| crystal | space group | system | functional | volume [Å³/atom] |
|---|---|---|---|---|
| MoWO<sub>6</sub> | P4mm | uniaxial strain ∥ [110]: -2.4% | PET-OMat-S (machine-learned potential) | 14.1 |